Simulation summary

- LaPd4Ag2 (I4/mmm), neutral Ag antisite on the Pd site, 28-atom supercell: r2SCAN+SOC electronic density of states near the Fermi level (within about 0.4 eV) 0.364 states/eV per atom
- IrRh2Ni5 (I4/mmm), neutral vacancy on the Ir sublattice, 32-atom supercell: DFT (r2SCAN) electronic density of states near the Fermi level (within about 0.4 eV) 1.152 states/eV per atom, spin polarisation of the electronic states near the Fermi level -46.13 %, total magnetic moment per cell 25.74 μB, largest on-site spin moment 0.997 μB